First-principles data

HSE run on AlCsTe2 (C2/c, monoclinic) finished: theoretical band gap Eg = 2.78 eV
HSE run on PdTl2Br5Cl (I4, tetragonal) finished: theoretical band gap Eg = 1.18 eV